film of anti-PbCl2-type Cs2S(001) on cubic CdS(100) | r²SCAN+rVV10 with HSE06 band edges | valence offset (film less substrate) 1.78 eV | conduction offset (film less substrate) 2.88 eV
film of tetragonal SnF4(001) on tetragonal Si3Ge(110) [diamond structure (100)] | r²SCAN+rVV10 with HSE06 band edges | valence offset (film less substrate) -4.99 eV | conduction offset (film less substrate) -0.277 eV
amorphous B0.9La0.1O1.5/GaN | r²SCAN with hybrid band edges (remark: a learned potential made the glass; this method failed a lab check: barrier for electrons) | electron barrier 3.93 eV
In0.3125Ga0.6875As0.9375P0.0625/InP heterostructure (substrate: In0.3125Ga0.6875As0.9375P0.0625(001)) | HSE06+SOC | electron barrier from the first layer into the second 0.177 eV | hole barrier from the first layer into the second 0.366 eV | theoretical first layer's gap 0.867 eV | theoretical second layer's gap 1.41 eV
Ir/CdSe(0001) interface | r²SCAN | interface energy 1.67 J/m²
NbNi/amorphous Al2O3 | r²SCAN with HSE06 band edges (remark: a learned potential made the glass; doubtful) | hole barrier 4.47 eV
film of trigonal CdAs2O6(10-11) on tetragonal SnO2(100), coincidence cell 2 | r²SCAN+rVV10 | work of separation 1.24 J/m² | shortest distance across 1.82 Å | interface dipole 0.172 eV
film of wurtz-stannite Cu2ZnSiS4(010) on InSe(0001) [P-6m2] | r²SCAN+rVV10 with HSE06 band edges | valence offset (film less substrate) -0.123 eV | conduction offset (film less substrate) 1.48 eV
Rh2Si/AlAs(110) interface | r²SCAN with HSE06 band edges (remark: this method failed a lab check: a barrier's change between two contacts on one III–V crystal; this method failed a lab check: a barrier's change between two nitrides or other such compounds on Si or Ge) | electron barrier 0.747 eV | hole barrier 1.25 eV
B2 HfCo (space group Pm-3m) | r²SCAN | shear modulus 86 GPa | Young's modulus 216 GPa
Fm-3m HfC(100) on I23 Bi12SiO20(100) | r²SCAN+rVV10 (remark: this method failed a lab check: work of separation) | work of separation 1.21 J/m²
film of bcc V(110) on monoclinic Al2O3(100) | r²SCAN+rVV10 | shortest distance across 2.08 Å | interface dipole 1.81 eV